DFT results

With ωB97X-D3(BJ), we obtain for the gas-phase abstraction Pt(MeCp)(CH3)3 + NH2 → Pt(cyclo[C(CH2)CHCHCHCH])(CH3)3 + NH3 an activation entropy at 298 K and 1 bar (from separated reactants, doublet path) of -140.1 J/(mol K) and a zero-point contribution to the activation enthalpy (from separated reactants, doublet path) of -2.7 kJ/mol.

Calculations on vapor-phase H₂ addition to WO₂Cl₂ producing WH(O)(OH)Cl₂ with ωB97X-D3(BJ) yield an activation entropy at 298 K and 1 bar (from separated reactants, singlet path) of -112.0 J/(mol K) and a zero-point contribution to the activation enthalpy (from separated reactants, singlet path) of 11.1 kJ/mol.

Calculations on the bimolecular gas-phase abstraction step NH₂ + AlH(CH₃)₂ → NH₃ + AlH(CH₂)(CH₃) with ωB97X-D3(BJ) yield an activation entropy at 298 K and 1 bar (from separated reactants, doublet path) of -157.9 J/(mol K) and a zero-point contribution to the activation enthalpy (from separated reactants, doublet path) of 4.7 kJ/mol.

Calculations on vapor-phase H₂ addition to RuOF₄ producing RuH(OH)F₄ with ωB97X-D3(BJ) (remark: spin-contaminated) yield an activation entropy at 298 K and 1 bar (from separated reactants, singlet path) of -114.8 J/(mol K) and a zero-point contribution to the activation enthalpy (from separated reactants, singlet path) of 9.6 kJ/mol.

Calculations on the gas-phase addition OsO4 + CH4 → OsO2(CH3O)(OH) with ωB97X-D3(BJ) yield an activation entropy at 298 K and 1 bar (from separated reactants, singlet path) of -121.9 J/(mol K) and a zero-point contribution to the activation enthalpy (from separated reactants, singlet path) of -4.4 kJ/mol.

With ωB97X-D3(BJ), we obtain for the gas-phase addition MoOCl3 + H2 → MoH(OH)Cl3 an activation entropy at 298 K and 1 bar (from separated reactants, doublet path) of -128.5 J/(mol K) and a zero-point contribution to the activation enthalpy (from separated reactants, doublet path) of 11.2 kJ/mol.

Calculations on the vapor-phase exchange reaction of NbI₅ with SiH₃N(CH₃)₂ yielding Nb(N(CH₃)₂)I4 and SiH₃I with ωB97X-D3(BJ) yield an activation entropy at 298 K and 1 bar (from separated reactants, singlet path) of -214.7 J/(mol K) and a zero-point contribution to the activation enthalpy (from separated reactants, singlet path) of 8.6 kJ/mol.

Calculations on the gas-phase reaction HfI4 + cyclo[OSiH2OSiH2] → Hf(OSiH2OSiH2I)I3 (second reactant: a molecular model of a siloxane ring of two Si; surface modeled: silica) with ωB97X-D3(BJ) yield an activation entropy at 298 K and 1 bar (from separated reactants, singlet path) of -156.8 J/(mol K) and a zero-point contribution to the activation enthalpy (from separated reactants, singlet path) of 2.4 kJ/mol.

With ωB97X-D3(BJ), we obtain for MoCl₅ + N₂H₄ → Mo(NH₂NH)Cl₄ + HCl (gas-phase protonolysis) an activation entropy at 298 K and 1 bar (from separated reactants, doublet path) of -184.5 J/(mol K) and a zero-point contribution to the activation enthalpy (from separated reactants, doublet path) of -6.4 kJ/mol.

With ωB97X-D3(BJ), we obtain for the metathesis reaction WBr₅ + Si₂H₆ → WHBr₄ + SiH₃SiH₂Br in the gas phase an activation entropy at 298 K and 1 bar (from separated reactants, doublet path) of -174.0 J/(mol K) and a zero-point contribution to the activation enthalpy (from separated reactants, doublet path) of 6.4 kJ/mol.

With ωB97X-D3(BJ), we obtain for vapor-phase HCl addition to MoO₂Br₂ producing MoO(OH)Br₂Cl an activation entropy at 298 K and 1 bar (from separated reactants, singlet path) of -146.2 J/(mol K) and a zero-point contribution to the activation enthalpy (from separated reactants, singlet path) of 0.6 kJ/mol.

Calculations on vapor-phase HI addition to MoO₂I₂ producing MoO(OH)I₃ with ωB97X-D3(BJ) yield an activation entropy at 298 K and 1 bar (from separated reactants, singlet path) of -149.5 J/(mol K) and a zero-point contribution to the activation enthalpy (from separated reactants, singlet path) of -0.9 kJ/mol.

With ωB97X-D3(BJ), we obtain for the gas-phase reaction H2O + SiF(OSiH3)3 → HF + Si(OH)(OSiH3)3 (second reactant: a molecular model of a fluoride; surface modeled: silica) an activation entropy at 298 K and 1 bar (from separated reactants, singlet path) of -171.9 J/(mol K) and a zero-point contribution to the activation enthalpy (from separated reactants, singlet path) of 6.3 kJ/mol.

With ωB97X-D3(BJ), we obtain for the gas-phase reaction HfI4 + B(OH)(OSiH3)2 → Hf(OB(OSiH3)2)I3 + HI (second reactant: a molecular model of boron's hydroxyl; surface modeled: silica) (remark: another of the model's groups binds in the highest saddle, which may lie too low) an activation entropy at 298 K and 1 bar (from separated reactants, singlet path) of -182.1 J/(mol K) and a zero-point contribution to the activation enthalpy (from separated reactants, singlet path) of -14.0 kJ/mol.

Calculations on the metathesis reaction TaF₅ + SiH₂Cl₂ → TaHF₄ + SiHCl₂F in the gas phase with ωB97X-D3(BJ) yield an activation entropy at 298 K and 1 bar (from separated reactants, singlet path) of -170.3 J/(mol K) and a zero-point contribution to the activation enthalpy (from separated reactants, singlet path) of 6.1 kJ/mol.

With ωB97X-D3(BJ), we obtain for the gas-phase ligand exchange Pt(CH3)3Cp + BH3 → PtH(CH3)2Cp + BH2CH3 an activation entropy at 298 K and 1 bar (from separated reactants, singlet path) of -170.1 J/(mol K) and a zero-point contribution to the activation enthalpy (from separated reactants, singlet path) of 11.6 kJ/mol.

Calculations on the gas-phase conversion of AlF₃ to Al(SiCl₃)F₂ via silylation by SiHCl₃ with release of HF with ωB97X-D3(BJ) yield an activation entropy at 298 K and 1 bar (from separated reactants, singlet path) of -150.5 J/(mol K) and a zero-point contribution to the activation enthalpy (from separated reactants, singlet path) of -1.5 kJ/mol.

With ωB97X-D3(BJ), we obtain for the gas-phase protolysis Cu(acac)2 + HCOOH → Cu(HCOO)(acac) + Hacac (Hacac: acetylacetone (enol), acac: acetylacetonate) an activation entropy at 298 K and 1 bar (from separated reactants, doublet path) of -168.1 J/(mol K) and a zero-point contribution to the activation enthalpy (from separated reactants, doublet path) of 2.6 kJ/mol.

With ωB97X-D3(BJ), we obtain for Zn(CH₃)₂ + N₂H₄ → Zn(NH₂NH)(CH₃) + CH₄ (gas-phase protonolysis) an activation entropy at 298 K and 1 bar (from separated reactants, singlet path) of -137.4 J/(mol K) and a zero-point contribution to the activation enthalpy (from separated reactants, singlet path) of -9.4 kJ/mol.

With ωB97X-D3(BJ), we obtain for the gas-phase addition MoOCl4 + NH3 → Mo(NH2)(OH)Cl4 an activation entropy at 298 K and 1 bar (from separated reactants, singlet path) of -146.0 J/(mol K) and a zero-point contribution to the activation enthalpy (from separated reactants, singlet path) of -0.3 kJ/mol.

With ωB97X-D3(BJ), we obtain for the gas-phase silylation B(CH3)3 + Si2H6 → CH3B(CH3)SiH3 + SiH3CH3 an activation entropy at 298 K and 1 bar (from separated reactants, singlet path) of -192.9 J/(mol K) and a zero-point contribution to the activation enthalpy (from separated reactants, singlet path) of 17.9 kJ/mol.

Calculations on the gas-phase protolysis Mo(CH2CHCH2)Cp(CO)2 + HCl → Mo(CH2CHCH2)Cl(CO)2 + CpH with ωB97X-D3(BJ) yield an activation entropy at 298 K and 1 bar (from separated reactants, singlet path) of -143.4 J/(mol K) and a zero-point contribution to the activation enthalpy (from separated reactants, singlet path) of 3.8 kJ/mol.

Calculations on the gas-phase reaction Ru(EtCp)(dmpd) + Si(NH2)4 → Ru(NHSi(NH2)3)(dmpd) + EtCpH (second reactant: a molecular model of an amino group; surface modeled: silicon nitride; EtCpH: 1-ethylcyclopentadiene, dmpd: 2,4-dimethylpentadienyl) with ωB97X-D3(BJ) (remark: another of the model's groups binds in the highest saddle, which may lie too low) yield an activation entropy at 298 K and 1 bar (from separated reactants, singlet path) of -201.7 J/(mol K) and a zero-point contribution to the activation enthalpy (from separated reactants, singlet path) of -5.6 kJ/mol.

With ωB97X-D3(BJ), we obtain for the gas-phase addition MoO2F2 + SiH4 → MoH(O)(SiH3O)F2 an activation entropy at 298 K and 1 bar (from separated reactants, singlet path) of -142.9 J/(mol K) and a zero-point contribution to the activation enthalpy (from separated reactants, singlet path) of 8.2 kJ/mol.